Within DFT (r2SCAN), polar orthorhombic (Pca21) HfO2 with Sc on 12.5% of the cation sites and Ta on 12.5% of the cation sites (stress-free, one quasi-random Hf24Sc4Ta4O64 cell, uniform polarization reversal with the polar and spacer layers swapping roles) (remark: not checked against measurements) is found to have a ferroelectric switching barrier of 49.8 meV per formula unit, an energy difference between the reversed and initial states at fixed dopant positions of 2.2 meV per formula unit and a spontaneous polarization P_s (half the switched charge along c) of 52.4 μC/cm2.
wurtzite-type AlN with yttrium on 8.33% of the cation sites, segregated to every second (0001) plane (stress-free, Al44Y4N48 cell, uniform polarization reversal through the layered hexagonal structure) was studied in r²SCAN+rVV10 (remark: not checked against measurements), where its ferroelectric switching barrier equals 254.0 meV per formula unit and its energy difference between the reversed and initial states at fixed dopant positions equals 0.0 meV per formula unit.
polar orthorhombic (Pca21) ZrO2 with Ni on 3.12% of the cation sites and compensating vacancies on 1.56% of the O sites (stress-free, one quasi-random Zr31NiO63 cell, uniform polarization reversal with oxygen crossing the cation planes, through Pbcm) was studied in HSE06 on r²SCAN+rVV10 geometries (remark: not checked against measurements), where its ferroelectric switching barrier equals 160.9 meV per formula unit.
Within DFT (r2SCAN), polar orthorhombic (Pca21) Hf0.5Zr0.5O2 with La on 6.25% of the cation sites and compensating vacancies on 1.56% of the O sites (stress-free, one quasi-random Hf15Zr15La2O63 cell, uniform polarization reversal with the polar and spacer layers swapping roles) (remark: not checked against measurements) is found to have a ferroelectric switching barrier of 51.4 meV per formula unit, an energy difference between the reversed and initial states at fixed dopant positions of 26.6 meV per formula unit and a spontaneous polarization P_s (half the switched charge along c) of 44.0 μC/cm2.
In-substituted wurtzite AlN (16.7% cation-site substitution) ((0001) film at 0% biaxial strain, one quasi-random Al40In8N48 cell, uniform polarization reversal through the layered hexagonal structure) was studied in r²SCAN+rVV10 (remark: not checked against measurements), where its ferroelectric switching barrier equals 508.9 meV per formula unit, its energy difference between the reversed and initial states at fixed dopant positions equals 0.3 meV per formula unit and its spontaneous polarization P_s (half the switched charge along c) equals 130.4 μC/cm2.
wurtzite ZnO with Mg on 66.7% of the cation sites (stress-free, one quasi-random Mg32Zn16O48 cell, lowest unconstrained path found for polarization reversal in 48 formula units) was studied in DFT-LDA (remark: not checked against measurements; the path passes a structure below both polar states; its saddle is one of uniform reversal), where its ferroelectric switching barrier equals 15.6 meV per formula unit.
Within DFT (r2SCAN), Mg-Ta co-doped wurtzite AlN with 25% Mg and 12.5% Ta on the cation sites ((0001) film at -2% biaxial strain, one quasi-random Al30Mg12Ta6N48 cell, uniform polarization reversal through the layered hexagonal structure) (remark: not checked against measurements) is found to have a ferroelectric switching barrier of 379.8 meV per formula unit, an energy difference between the reversed and initial states at fixed dopant positions of -0.6 meV per formula unit and a spontaneous polarization P_s (half the switched charge along c) of 132.9 μC/cm2.
Within DFT (r2SCAN), polar orthorhombic (Pca21) ZrO2 with Y on 6.25% of the cation sites and compensating vacancies on 1.56% of the O sites ((111) film at -1% biaxial strain, one quasi-random Zr30Y2O63 cell, uniform polarization reversal with oxygen crossing the cation planes, through Pbcm) (remark: not checked against measurements) is found to have a ferroelectric switching barrier of 139.3 meV per formula unit, an energy difference between the reversed and initial states at fixed dopant positions of 5.2 meV per formula unit and a spontaneous polarization P_s (half the switched charge along c) of 67.0 μC/cm2.
Within DFT (PBEsol), polar orthorhombic (Pca21) HfO2 with Pb on 3.12% of the cation sites and compensating vacancies on 1.56% of the O sites (stress-free, one quasi-random Hf31PbO63 cell, uniform polarization reversal with oxygen crossing the cation planes, through Pbcm) (remark: not checked against measurements) is found to have a ferroelectric switching barrier of 156.7 meV per formula unit, an energy difference between the reversed and initial states at fixed dopant positions of 0.0 meV per formula unit and a spontaneous polarization P_s (half the switched charge along c) of 66.1 μC/cm2.
polar orthorhombic (Pca21) HfO2 with Al on 12.5% of the cation sites and compensating vacancies on 3.12% of the O sites, with the dopants clustered on neighbouring sites (stress-free, Hf28Al4O62 cell, uniform polarization reversal with the polar and spacer layers swapping roles) was studied in DFT (r2SCAN) (remark: not checked against measurements), where its ferroelectric switching barrier equals 61.3 meV per formula unit, its energy difference between the reversed and initial states at fixed dopant positions equals 37.5 meV per formula unit and its spontaneous polarization P_s (half the switched charge along c) equals 41.4 μC/cm2.
Within HSE06 on r²SCAN+rVV10 geometries, polar orthorhombic (Pca21) HfO2 with Yb on 6.25% of the cation sites and compensating vacancies on 1.56% of the O sites (stress-free, one quasi-random Hf30Yb2O63 cell, lowest unconstrained path found for polarization reversal in 32 formula units) (remark: not checked against measurements) is found to have a ferroelectric switching barrier of 62.6 meV per formula unit.
polar orthorhombic (Pca21) HfO2 with Ta on 6.25% of the cation sites and N on 3.12% of the anion sites (stress-free, one quasi-random Hf30Ta2O62N2 cell, uniform polarization reversal with oxygen crossing the cation planes, through Pbcm) was studied in r²SCAN+rVV10 (remark: not checked against measurements), where its ferroelectric switching barrier equals 165.1 meV per formula unit, its energy difference between the reversed and initial states at fixed dopant positions equals 5.3 meV per formula unit and its spontaneous polarization P_s (half the switched charge along c) equals 67.9 μC/cm2.
Hf0.5Zr0.5O2:Ce (Pca2₁, Ce on 6.25% of cation sites) ((001) film at +1% biaxial strain, one quasi-random Hf15Zr15Ce2O64 cell, uniform polarization reversal through the tetragonal structure) was studied in DFT-LDA (remark: not checked against measurements; the tetragonal structure is no minimum here, so the path may pass by others), where its ferroelectric switching barrier equals 50.8 meV per formula unit, its energy difference between the reversed and initial states at fixed dopant positions equals 2.8 meV per formula unit and its spontaneous polarization P_s (half the switched charge along c) equals 50.9 μC/cm2.
Within HSE06 on r²SCAN+rVV10 geometries, Sn-doped polar orthorhombic (Pca2_1) ZrO2 with Sn on 3.12% of the cation sites and uncompensated vacancies on 3.12% of the O sites (stress-free, one quasi-random Zr31SnO62 cell, uniform polarization reversal with oxygen crossing the cation planes, through Pbcm) (remark: not checked against measurements) is found to have a ferroelectric switching barrier of 151.9 meV per formula unit.
Within HSE06 on r²SCAN+rVV10 geometries, wurtzite GaN with Y on 16.7% of the cation sites ((0001) film at 0% biaxial strain, one quasi-random Ga40Y8N48 cell, uniform polarization reversal through the layered hexagonal structure) (remark: not checked against measurements) is found to have a ferroelectric switching barrier of 445.2 meV per formula unit.
polar orthorhombic (Pca21) Hf0.5Zr0.5O2 with Y on 6.25% of the cation sites and compensating vacancies on 1.56% of the O sites ((001) film at -3% biaxial strain, one quasi-random Hf15Zr15Y2O63 cell, uniform polarization reversal with the polar and spacer layers swapping roles) was studied in r²SCAN+rVV10 (remark: not checked against measurements), where its ferroelectric switching barrier equals 55.0 meV per formula unit, its energy difference between the reversed and initial states at fixed dopant positions equals 26.1 meV per formula unit and its spontaneous polarization P_s (half the switched charge along c) equals 57.8 μC/cm2.
polar orthorhombic (Pca21) HfO2 with Ba on 3.12% of the cation sites and compensating vacancies on 1.56% of the O sites ((001) film at -2% biaxial strain, one quasi-random Hf31BaO63 cell, lowest unconstrained path found for polarization reversal in 32 formula units) was studied in DFT (r2SCAN) (remark: not checked against measurements; the path passes a structure below both polar states), where its ferroelectric switching barrier equals 30.9 meV per formula unit.
Within DFT (PBEsol), polar orthorhombic (Pca21) Hf0.5Zr0.5O2 with Zn on 6.25% of the cation sites and compensating vacancies on 3.12% of the O sites (stress-free, one quasi-random Hf15Zr15Zn2O62 cell, lowest unconstrained path found for polarization reversal in 32 formula units) (remark: not checked against measurements) is found to have a ferroelectric switching barrier of 23.8 meV per formula unit.
Within DFT-LDA, ZrO2:Ce (Pca2₁, Ce on 6.25% of cation sites) ((001) film at +1% biaxial strain, one quasi-random Zr30Ce2O64 cell, uniform polarization reversal with the polar and spacer layers swapping roles) (remark: not checked against measurements) is found to have a ferroelectric switching barrier of 32.1 meV per formula unit, an energy difference between the reversed and initial states at fixed dopant positions of 0.0 meV per formula unit and a spontaneous polarization P_s (half the switched charge along c) of 50.5 μC/cm2.
La-substituted wurtzite Al0.67Sc0.33N (16.7% cation-site substitution) ((0001) film at -1% biaxial strain, one quasi-random Al24Sc16La8N48 cell, lowest unconstrained path found for polarization reversal in 48 formula units) was studied in DFT-LDA (remark: not checked against measurements), where its ferroelectric switching barrier equals 35.3 meV per formula unit.
Within DFT (r2SCAN), La-substituted wurtzite AlN (16.7% cation-site substitution) ((0001) film at +1% biaxial strain, one quasi-random Al40La8N48 cell, uniform polarization reversal through the layered hexagonal structure) (remark: not checked against measurements) is found to have a ferroelectric switching barrier of 399.0 meV per formula unit, an energy difference between the reversed and initial states at fixed dopant positions of 10.5 meV per formula unit and a spontaneous polarization P_s (half the switched charge along c) of 117.8 μC/cm2.
Within HSE06 on r²SCAN+rVV10 geometries, Sc-substituted wurtzite GaN (8.33% cation-site substitution) ((0001) film at -3% biaxial strain, one quasi-random Ga44Sc4N48 cell, uniform polarization reversal through the layered hexagonal structure) (remark: not checked against measurements) is found to have a ferroelectric switching barrier of 633.0 meV per formula unit.
wurtzite GaN:Zn (6.25% of cation sites) with compensating N vacancies (2.08% of N sites) (stress-free, one quasi-random Ga45Zn3N47 cell, uniform polarization reversal through the layered hexagonal structure) was studied in r²SCAN+rVV10 (remark: not checked against measurements), where its ferroelectric switching barrier equals 441.5 meV per formula unit and its energy difference between the reversed and initial states at fixed dopant positions equals 11.3 meV per formula unit.
Within HSE06 on r²SCAN+rVV10 geometries, polar orthorhombic (Pca21) HfO2 with Lu on 6.25% of the cation sites and compensating vacancies on 1.56% of the O sites (stress-free, one quasi-random Hf30Lu2O63 cell, lowest unconstrained path found for polarization reversal in 32 formula units) (remark: not checked against measurements) is found to have a ferroelectric switching barrier of 63.1 meV per formula unit.